Simulation summary

At the r2SCAN+rVV10 level, Y-doped polar orthorhombic HfO2 (Pca2₁) with Y on 12.5% of cation sites and charge-compensating vacancies on 3.12% of O sites (stress-free, one quasi-random Hf28Y4O62 cell, uniform polarization reversal with the polar and spacer layers swapping roles) (remark: not checked against measurements) shows a barrier height for polarization switching of 49.3 meV per formula unit, a relative energy of the reversed state (initial state = 0, dopants not redistributed) of 41.1 meV per formula unit and a P_s = ΔP/2 along the c axis of 43.1 μC/cm². According to DFT (r2SCAN), ZrO2 in space group Pca2₁ (No. 29) ((111) film at +3% biaxial strain, uniform polarization reversal with the polar and spacer layers swapping roles) (remark: not checked against measurements; another path to the same state is lower) has a barrier height for polarization switching of 39.0 meV per formula unit. According to DFT (PBEsol), wurtzite AlN doped with 8.33% In on the cation sites ((0001) film at +3% biaxial strain, one quasi-random Al44In4N48 cell, lowest unconstrained path found for polarization reversal in 48 formula units) (remark: not checked against measurements) has a barrier height for polarization switching of 75.7 meV per formula unit. At the DFT (PBEsol) level, Gd-doped polar orthorhombic Hf0.5Zr0.5O2 (Pca2₁) with Gd on 6.25% of cation sites and charge-compensating vacancies on 1.56% of O sites ((001) film at +1% biaxial strain, one quasi-random Hf15Zr15Gd2O63 cell, uniform polarization reversal with the polar and spacer layers swapping roles) (remark: not checked against measurements) shows a barrier height for polarization switching of 30.8 meV per formula unit, a relative energy of the reversed state (initial state = 0, dopants not redistributed) of 15.2 meV per formula unit and a P_s = ΔP/2 along the c axis of 45.4 μC/cm². At the r2SCAN+rVV10 level, wurtzite GaN with Be on 8.33% of the cation sites and O on 8.33% of the anion sites (stress-free, one quasi-random Ga44Be4N44O4 cell, lowest unconstrained path found for polarization reversal in 48 formula units) (remark: not checked against measurements) shows a barrier height for polarization switching of 114.7 meV per formula unit. According to DFT (LDA), HfO2 in space group Pca2₁ (No. 29) ((011) film at -1% biaxial strain, uniform polarization reversal with oxygen crossing the cation planes, through Pbcm) (remark: not checked against measurements) has a barrier height for polarization switching of 157.7 meV per formula unit and a P_s = ΔP/2 along the c axis of 66.7 μC/cm². According to HSE06 on r2SCAN+rVV10 geometries, polar orthorhombic (Pca21) HfO2 with Nb on 6.25% of the cation sites and N on 3.12% of the anion sites (stress-free, one quasi-random Hf30Nb2O62N2 cell, lowest unconstrained path found for polarization reversal in 32 formula units) (remark: not checked against measurements) has a barrier height for polarization switching of 72.6 meV per formula unit. According to DFT (r2SCAN), Sr-doped polar orthorhombic HfO2 (Pca2₁) with Sr on 6.25% of cation sites and charge-compensating vacancies on 3.12% of O sites (stress-free, one quasi-random Hf30Sr2O62 cell, lowest unconstrained path found for polarization reversal in 32 formula units) (remark: not checked against measurements) has a barrier height for polarization switching of 28.2 meV per formula unit. At the DFT (LDA) level, polar orthorhombic (Pca21) ZrO2 with Lu on 12.5% of the cation sites and Nb on 12.5% of the cation sites (stress-free, one quasi-random Zr24Lu4Nb4O64 cell, uniform polarization reversal with oxygen crossing the cation planes, through Pbcm) (remark: not checked against measurements) shows a barrier height for polarization switching of 125.1 meV per formula unit, a relative energy of the reversed state (initial state = 0, dopants not redistributed) of -0.1 meV per formula unit and a P_s = ΔP/2 along the c axis of 65.6 μC/cm². At the r2SCAN+rVV10 level, polar o-ZrO2 co-doped with cation-site La (3.12%) and anion-site F (1.56%) (stress-free, one quasi-random Zr31LaO63F cell, uniform polarization reversal through the tetragonal structure) (remark: not checked against measurements) shows a barrier height for polarization switching of 39.3 meV per formula unit, a relative energy of the reversed state (initial state = 0, dopants not redistributed) of 1.7 meV per formula unit and a P_s = ΔP/2 along the c axis of 51.1 μC/cm². According to r2SCAN+rVV10, wurtzite GaN doped with 8.33% Sc on the cation sites ((0001) film at 0% biaxial strain, one quasi-random Ga44Sc4N48 cell, uniform polarization reversal through the layered hexagonal structure) (remark: not checked against measurements) has a barrier height for polarization switching of 514.4 meV per formula unit and a relative energy of the reversed state (initial state = 0, dopants not redistributed) of 0.0 meV per formula unit. At the r2SCAN+rVV10 level, wurtzite AlN doped with 8.33% Lu on the cation sites ((0001) film at -3% biaxial strain, one quasi-random Al44Lu4N48 cell, lowest unconstrained path found for polarization reversal in 48 formula units) (remark: not checked against measurements) shows a barrier height for polarization switching of 83.4 meV per formula unit.